{"formula": "GaInCaO₄", "sg": "Pnma", "xc": "DFT (r2SCAN)", "bulk modulus [GPa]": 167}
{"formula": "NiGeTe", "sg": "P2₁3", "xc": "DFT (r2SCAN)", "density [g/cm³]": 7.72, "energy above competing phases [meV/atom]": 86, "cohesive energy [eV/atom]": 3.72, "states at Fermi level [per eV per atom]": 0.27}
{"formula": "LaNiH4", "sg": "Cmcm", "xc": "r²SCAN, with independent particles", "film's extinction coefficient k at 248 nm": 0.99, "film's refractive index n at 248 nm": 2.23}
{"formula": "Hg2SO4", "sg": "P2/c", "xc": "r²SCAN+rVV10", "net moment [μB per atom]": 0.0}
{"formula": "InNb₄Zr₂", "sg": "P4/nmm", "xc": "r²SCAN+rVV10", "calculated band gap [eV]": 0.0}
{"formula": "K₃Ge", "sg": "P1", "xc": "DFT (r2SCAN)", "shear modulus [GPa]": 2, "Young's modulus [GPa]": 5}
{"formula": "(1 0 0)-oriented PtScAs surface", "sg": "F-43m", "xc": "DFT (r2SCAN)", "surface energy [J/m²]": 1.3}
{"formula": "(1 3 0)-oriented Ta₄Cu₂O₁₁ surface", "sg": "C222₁", "xc": "r²SCAN+U", "surface energy [J/m²]": 1.2}
{"formula": "CdTl₄Te₃", "sg": "I4/mcm", "xc": "r²SCANh", "volume [Å³ per atom]": 31}
{"formula": "WVCl₆", "sg": "P-31m", "xc": "r²SCAN+U+rVV10", "shear modulus [GPa]": 7, "Young's modulus [GPa]": 18}
{"formula": "Al2Si2O7", "sg": "P-1", "xc": "hybrid DFT (HSE06)", "calculated least direct gap [eV]": 7.28}
{"formula": "Zn₂P₂S", "sg": "I-4m2", "xc": "r²SCANh", "net moment [μB per atom]": 0.0}
{"formula": "PdZn₂O₃", "sg": "P-4m2", "xc": "DFT (r2SCAN)", "energy of formation [eV per atom]": -1.3}
{"formula": "Ga₂SrO₄", "sg": "C2", "xc": "DFT (r2SCAN)", "electronic permittivity behind the polarons": 3.18, "static permittivity behind the polarons": 11.8, "saturation velocity by the textbook estimate [10⁵ m/s]": 1.05}
{"formula": "TaBP₂O₉", "sg": "P2/c", "xc": "DFT (r2SCAN)", "shear modulus [GPa]": 48, "Young's modulus [GPa]": 114}
{"formula": "GaLaN₂", "sg": "I-42d", "xc": "MPB, on r²SCAN with the gap of HSE06", "least pitch of two waveguides at 532 nm [nm]": 507}